We ran r²SCAN with HSE06's shift on Sn–Ge–Se–S glass (6 at.% Sn, 21 at.% Ge, 28 at.% Se and 45 at.% S) (remark: a learned potential made the glass; this method failed a lab check: Tauc gap, between like materials) and found that its calculated Tauc gap is 1.86 eV.
When LaSiOx glass (La:Si = 59:41) is calculated with r²SCAN (remark: a learned potential made the glass), the static dielectric constant is 16.4.
When SiKOx glass (Si:K = 72:28) is calculated with r²SCAN with HSE06's shift (remark: a learned potential made the glass), the calculated Tauc gap is 6.36 eV and the refractive index at 633 nm is 1.472.
When HfMgLaOx glass (Hf:Mg:La = 55:40:5) is calculated with r²SCAN with HSE06's shift (remark: a learned potential made the glass), the calculated Tauc gap is 5.60 eV and the refractive index at 633 nm is 1.957.
We ran r²SCAN with HSE06's shift on Ge–Te–Se glass (36 at.% Ge, 28 at.% Te and 36 at.% Se) (remark: a learned potential made the glass) and found that its refractive index at 1550 nm is 3.268.
When amorphous Ta70Zr30 oxide is calculated with r²SCAN (remark: a learned potential made the glass), the static dielectric constant is 20.3.
We ran r²SCAN on silicon lanthanum aluminum oxide glass (La/(Si+La+Al) = 0.15, Al/(Si+La+Al) = 0.09) (remark: a learned potential made the glass) and found that its formation energy is -3.043 eV/atom.
We ran r²SCAN on amorphous Hf59La35Si6 oxide (remark: a learned potential made the glass) and found that its static dielectric constant is 21.2.
We ran r²SCAN on Si-O-N glass (N/(N+O) = 0.4) (remark: a learned potential made the glass) and found that its static dielectric constant is 5.93.
When Ge–Si–Sb–Se glass (12 at.% Ge, 7 at.% Si, 45 at.% Sb and 36 at.% Se) is calculated with r²SCAN with HSE06's shift (remark: a learned potential made the glass; this method failed a lab check: Tauc gap, between like materials), the calculated Tauc gap is 0.597 eV.
When Hf-Si-Zr-O-N glass (cation ratio Hf:Si:Zr = 64:27:9, N/(N+O) = 0.06) is calculated with r²SCAN with HSE06's shift (remark: a learned potential made the glass), the calculated Tauc gap is 5.09 eV and the refractive index at 633 nm is 1.970.
When SiBLiOx glass (Si:B:Li = 54:35:11) is calculated with r²SCAN+rVV10 (remark: a learned potential made the glass), the density is 2.139 g/cm³, the Young's modulus is 50.4 GPa, the mean coordination of the cations is 3.66, the mean bond length is 1.596 Å and the formation energy is -2.78 eV/atom.
When As–Sb–Te–Se glass (6 at.% As, 17 at.% Sb, 40 at.% Te and 37 at.% Se) is calculated with r²SCAN with HSE06's shift (remark: a learned potential made the glass), the refractive index at 1550 nm is 4.145.
We ran r²SCAN+rVV10 on silicon aluminum barium oxide glass (Al/(Si+Al+Ba) = 0.18, Ba/(Si+Al+Ba) = 0.05) (remark: a learned potential made the glass) and found that its density is 2.465 g/cm³, its Young's modulus is 64.2 GPa, its mean coordination of the cations is 4.17, its mean bond length is 1.750 Å and its formation energy is -3.01 eV/atom.
When titanium tellurium oxide glass (Ti0.48Te0.52O2) is calculated with r²SCAN (remark: a learned potential made the glass), the static dielectric constant is 22.1.
We ran r²SCAN with HSE06's shift on tantalum aluminum niobium oxide glass (Al/(Ta+Al+Nb) = 0.07, Nb/(Ta+Al+Nb) = 0.05) (remark: a learned potential made the glass) and found that its calculated Tauc gap is 4.69 eV and its refractive index at 633 nm is 2.036.
When ZnHfOx glass (Zn:Hf = 72:28) is calculated with r²SCAN (remark: a learned potential made the glass), the static dielectric constant is 16.2.
We ran r²SCAN+rVV10 on In-Ga-Sn-O glass (cation ratio In:Ga:Sn = 66:24:10) (remark: a learned potential made the glass) and found that its density is 6.600 g/cm³, its Young's modulus is 120 GPa, its mean coordination of the cations is 5.46, its mean bond length is 2.098 Å and its formation energy is -1.84 eV/atom.
When As–Sb–Se glass (23 at.% As, 39 at.% Sb and 38 at.% Se) is calculated with r²SCAN with HSE06's shift (remark: a learned potential made the glass), the refractive index at 1550 nm is 4.296.
We ran r²SCAN on Si-Zr-O glass (cation ratio Si:Zr = 90:10) (remark: a learned potential made the glass) and found that its static dielectric constant is 4.42.
When Sb–Se glass (57 at.% Sb and 43 at.% Se) is calculated with r²SCAN with HSE06's shift (remark: a learned potential made the glass; this method failed a lab check: Tauc gap, between like materials), the calculated Tauc gap is 0.718 eV.
When tin aluminum gallium zinc oxide glass (Al/(Sn+Al+Ga+Zn) = 0.08, Ga/(Sn+Al+Ga+Zn) = 0.08, Zn/(Sn+Al+Ga+Zn) = 0.05) is calculated with r²SCAN with HSE06's shift (remark: a learned potential made the glass), the refractive index at 633 nm is 2.026.
When Si3H2 glass (ρ = 1.854 g/cm³) is calculated with r²SCAN+rVV10 (remark: a learned potential made the glass), the Young's modulus is 54.0 GPa, the mean coordination is 3.99, the mean bond length is 2.345 Å, the formation energy is 0.170 eV/atom and the pressure is 1.0 GPa.
We ran r²SCAN+rVV10 on LaZrAlOx glass (La:Zr:Al = 56:25:19) (remark: a learned potential made the glass) and found that its density is 5.501 g/cm³, its Young's modulus is 89.1 GPa, its mean coordination of the cations is 6.09, its mean bond length is 2.304 Å and its formation energy is -3.62 eV/atom.